Calculated properties

Within r²SCAN+rVV10, cubic SrN2O6(111) on a hexagonal molybdenum ditelluride (0001) substrate is found to have a work of interfacial separation of 0.20 J m-2, a shortest nearest-neighbour distance across the interface of 3.33 Å and an interface dipole potential of 0.04 eV.
the cubic copper(I) bromide (110)/tetragonal AlInP2(112) [zincblende (110)] interface, fit 2 was studied in r²SCAN+rVV10 with HSE06 band edges (remark: not checked against measurements), where its valence band offset of CuBr with respect to AlInP2 equals -0.09 eV and its conduction band offset of CuBr with respect to AlInP2 equals -0.09 eV.